DFT results

## ordered Hf0.5Zr0.5O2 (space group No. 4), C_i, alloy with ordered site occupancies, growth conditions best suited to forming the defect, μ_C − μ_C(elemental) = 0 eV
r²SCAN with HSE06 band edges results
remark: a lower state may be missing; not checked against measurements
formation energy with the Fermi level at midgap: 5.26 eV

## HfSi2 (space group No. 63), V_Si, Wyckoff 4c site of Si, shortest interatomic distance 2.58 Å (to Si)
r²SCAN + dilute-defect thermodynamics results
remark: not checked against measurements
low-T effective defect formation energy, E_f^eff, for the on-stoichiometry crystal: 1.31 eV